Calculations on Li₆Te₂S (I4/mmm) with DFT (r2SCAN) yield a distance to the next valence band of 0.00 eV. With r2SCAN+rVV10, we obtain for La₄PtBr₅ (P1̄) a mean electron effective mass of 1.00 electron masses.